Computed values

| crystal | system | theory | result |
|---|---|---|---|
| aqueous [Co(C2H3N3)(H2O)5]²⁺ | octahedral, quartet, ligand bound by 1 ring N, protonated at ring N; ligand, in any protonation state: 1,2,4-triazole | ωB97M-V/SMD//B3LYP-D4 with no outer waters | Wiberg bond index between Co and the ring N of the ligand 0.22; minimum Co–water Wiberg bond order 0.15; highest Wiberg bond index (WBI) between Co and a coordinated water molecule 0.16 |
| aqueous [Co(C2H3N3)(OH)(H2O)4]²⁺ | octahedral, singlet, ligand bound by 1 ring N, protonated at ring N; ligand, in any protonation state: 1,2,4-triazole | ωB97M-V/SMD//B3LYP-D4 with no outer waters | Wiberg bond index between Co and the ring N of the ligand 0.44; Co–OH Wiberg bond index 0.61; minimum Co–water Wiberg bond order 0.24; highest Wiberg bond index (WBI) between Co and a coordinated water molecule 0.36 |